At the hybrid DFT (HSE06) level, a nitrogen-on-silicon antisite in beta-Si₃N₄ (space group P6₃/m) (charge -2, spin 1/2, about C1 symmetry, nucleus: N with 1 N at 1.43 Å and 2 Si at 1.73 to 1.78 Å, 1.43 Å from the atom with the most spin) shows a nitrogen-14 hyperfine interaction tensor eigenvalue closest to zero of 3.99 MHz, a nitrogen-14 hyperfine interaction tensor eigenvalue with the middle absolute value of -6.98 MHz, a ¹⁴N hyperfine A-tensor eigenvalue with the largest absolute value of -7.53 MHz and a core spin-polarisation contribution to the ¹⁴N Fermi contact term of -2.71 MHz.
At the hybrid DFT (HSE06) level, the complex formed by a nitrogen-on-oxygen antisite and an oxygen vacancy in sinoite (Si₂N₂O) (charge +2, spin 1/2, about Cs symmetry, nucleus: N with 3 Si at 1.70 to 1.73 Å, 2.78 Å from the atom with the most spin, mean of 2 alike) shows a nitrogen-14 hyperfine interaction tensor eigenvalue closest to zero of -0.34 MHz, a nitrogen-14 hyperfine interaction tensor eigenvalue with the middle absolute value of -0.47 MHz, a ¹⁴N hyperfine A-tensor eigenvalue with the largest absolute value of 5.49 MHz and a core spin-polarisation contribution to the ¹⁴N Fermi contact term of -1.80 MHz.
According to hybrid DFT (HSE06), a gallium–nitrogen divacancy in wurtzite GaN (space group P6₃mc) (charge +2, spin 1, about Cs symmetry, nucleus: N with 3 Ga at 1.92 to 1.93 Å, with the most spin, mean of 2 alike) has a nitrogen-14 hyperfine interaction tensor eigenvalue closest to zero of -0.52 MHz, a nitrogen-14 hyperfine interaction tensor eigenvalue with the middle absolute value of -0.67 MHz, a ¹⁴N hyperfine A-tensor eigenvalue with the largest absolute value of 55.8 MHz and a core spin-polarisation contribution to the ¹⁴N Fermi contact term of -19.2 MHz.
According to hybrid DFT (HSE06), the complex formed by an oxygen-on-nitrogen substitution and an aluminum vacancy in wurtzite AlN (charge 0, spin 1, about Cs symmetry, nucleus: N with 3 Al at 1.87 to 1.88 Å, with the most spin, mean of 2 alike) has a nitrogen-14 hyperfine interaction tensor eigenvalue closest to zero of -2.46 MHz, a nitrogen-14 hyperfine interaction tensor eigenvalue with the middle absolute value of -2.73 MHz, a ¹⁴N hyperfine A-tensor eigenvalue with the largest absolute value of 49.6 MHz and a core spin-polarisation contribution to the ¹⁴N Fermi contact term of -17.3 MHz.